Computed values

- orthorhombic silver copper sulfide (AgCuS) (space group Cmcm, #63), (010) surface, 10.1 Å film: PBEsol electron affinity 4.54 eV
- (110)-oriented tetragonal Na2BrCl surface (space group P4/mmm, #123), 5.8 Å film: PBE+D3(BJ) electron affinity 1.95 eV
- rhombohedral bismuth antimonide (BiSb3) (space group R3m, #160), (11-20) surface, 6.6 Å film: PBEsol electron affinity 4.41 eV
- tetragonal potassium aluminum telluride (KAlTe2) (space group I4/mcm, #140), (101) surface, 8.0 Å film: LDA electron affinity 3.03 eV